Relaxed structures from a DFT study of Si on C's site next to Ti on Si's site in SiC (P63mc); 4H polytype, on the quasi-cubic site of C and the quasi-cubic site of Si

They can include metastable forms, forms that only their symmetry keeps from distorting, and reference structures, such as a clean host or a free molecule. Many lattices were held, and may come from another functional. Learned potentials proposed many of the starting structures, and made any amorphous part.

A supercell with the defect (79 C, 80 Si and 1 Ti atoms, charge -1, net moment 1 μB), relaxed in HSE06:
160
Lattice="-6.1558 10.6622 0 7.6948 -2.6655 -10.0772 -12.3116 -5.3311 0" pbc="T T T"
Si -7.693 -2.664 -10.076
Si 6.135 0.023 -10.075
Si -10.779 2.669 -8.458
C -6.193 -5.27 -8.183
C -3.033 -5.263 -8.186
C -7.692 -2.663 -8.187
C -4.619 -2.662 -8.19
C 1.506 -2.663 -8.187
C 4.534 -2.666 -8.19
C -1.534 -2.633 -8.185
C -9.195 -0.059 -8.183
C -6.148 -0.001 -8.188
C -3.077 -0.007 -8.186
C 0.004 0.009 -8.189
C 3.074 0.001 -8.187
C -1.543 2.635 -8.188
C -7.61 2.669 -8.181
C -4.584 2.662 -8.188
C 1.542 2.666 -8.186
C -6.153 5.334 -8.187
C -3.086 5.326 -8.192
C -0.038 5.263 -8.193
Si -0.016 -3.552 -7.56
Si -6.174 -3.531 -7.555
Si -3.062 -3.518 -7.563
Si -7.681 -0.913 -7.556
Si -4.618 -0.893 -7.565
Si -1.53 -0.873 -7.553
Si 1.532 -0.886 -7.558
Si 4.615 -0.89 -7.559
Si -6.111 1.778 -7.557
Si -3.071 1.764 -7.559
Si 0.006 1.775 -7.557
Si 3.08 1.779 -7.563
Si -7.69 4.445 -7.554
Si -4.618 4.438 -7.561
Si -1.558 4.406 -7.568
Si 1.54 4.445 -7.56
Si -3.122 7.107 -7.565
Si -4.613 -6.038 -7.515
Si -9.077 1.693 -7.521
Si -0.161 7.015 -7.517
C -7.686 -6.226 -5.667
C -9.233 -3.553 -5.667
C -6.162 -3.548 -5.657
C -3.083 -3.546 -5.669
C -10.774 -0.878 -5.667
C -7.692 -0.893 -5.658
C -4.624 -0.893 -5.672
C -1.534 -0.88 -5.653
C 1.537 -0.888 -5.657
C -6.145 1.775 -5.658
C -3.079 1.773 -5.665
C 0.001 1.775 -5.655
C -7.697 4.443 -5.656
C -4.62 4.44 -5.663
C -1.547 4.439 -5.675
C -6.164 7.108 -5.666
C -3.086 7.103 -5.673
C -12.346 1.757 -5.631
C -9.204 1.764 -5.633
C -10.773 4.478 -5.629
Si -1.548 -2.665 -5.051
Si -3.09 -0.004 -5.055
Si 3.091 -0.004 -5.054
Si -10.775 2.666 -5.079
Si -1.541 2.673 -5.055
Si 1.541 2.68 -5.054
Si -4.614 7.99 -5.053
Si -6.158 -5.322 -5.025
Si -7.697 -2.665 -5.031
Si -4.621 -2.664 -5.039
Si -9.228 -0.003 -5.028
Si -6.157 -0.001 -5.039
Si 0.008 0.002 -5.004
Si -7.682 2.666 -5.026
Si -4.612 2.666 -5.035
Si -9.23 5.343 -5.027
Si -6.158 5.332 -5.038
Si -3.08 5.331 -5.044
Si -0.01 5.323 -5.028
Si -1.552 7.993 -5.028
C -9.201 -5.343 -3.182
C -10.768 -2.633 -3.178
C -6.166 -0.002 -3.151
C -3.112 -0.01 -3.181
C -10.774 2.662 -3.169
C -1.546 2.691 -3.182
C -3.075 5.332 -3.157
C -7.721 7.977 -3.177
C -4.595 7.978 -3.183
C -7.698 -2.667 -3.142
C -4.621 -2.666 -3.148
C -12.316 -0.008 -3.143
C -9.234 0.002 -3.144
C 0.016 -0.005 -3.087
C -13.854 2.666 -3.142
C -7.688 2.67 -3.141
C -4.616 2.666 -3.145
C -12.307 5.332 -3.142
C -9.231 5.327 -3.144
C -6.153 5.333 -3.147
Si -1.63 0.937 -2.567
Si -6.159 8.779 -2.552
Si -10.674 -4.385 -2.549
Si -7.682 -4.445 -2.508
Si -12.31 -1.784 -2.52
Si -9.229 -1.765 -2.507
Si -6.158 -1.778 -2.516
Si -3.078 -1.777 -2.522
Si -13.851 0.888 -2.519
Si -10.776 0.889 -2.525
Si -7.699 0.893 -2.518
Si -4.635 0.888 -2.516
Si -9.238 3.548 -2.525
Si -15.389 3.556 -2.522
Si -12.307 3.552 -2.524
Si -6.152 3.559 -2.512
Si -3.079 3.565 -2.516
Si -10.766 6.218 -2.517
Si -7.698 6.21 -2.511
Si -4.607 6.216 -2.517
C -10.54 -4.32 -0.725
Ti -0.048 0.02 -0.729
C -1.763 1.014 -0.714
C -6.147 8.639 -0.725
C -12.307 -1.785 -0.624
C -6.153 -1.775 -0.622
C -9.21 -1.733 -0.617
C -13.847 0.889 -0.623
C -10.778 0.888 -0.626
C -7.703 0.903 -0.625
C -4.665 0.885 -0.623
C -9.241 3.538 -0.627
C -15.387 3.557 -0.623
C -12.304 3.552 -0.624
C -6.155 3.558 -0.62
C -3.089 3.583 -0.623
C -13.798 6.217 -0.617
C -10.753 6.217 -0.623
C -7.712 6.181 -0.621
C -4.595 6.195 -0.624
C -9.229 8.884 -0.628
Si -10.738 -2.653 -0.005
Si -7.691 -2.666 -0.003
Si -12.313 -0.006 -0.005
Si -9.231 0.021 0
Si -6.183 0.002 -0.001
Si -3.122 0.005 -0.004
Si -13.85 2.667 -0.005
Si -10.776 2.656 -0.003
Si -7.694 2.671 -0.004
Si -4.619 2.665 -0.004
Si -15.352 5.346 -0.002
Si -12.285 5.329 -0.002
Si -9.235 5.308 -0.002
Si -6.151 5.332 -0.003
Si -10.769 7.995 -0.005
Si -7.694 7.963 -0.01
Si -4.61 7.97 -0.002
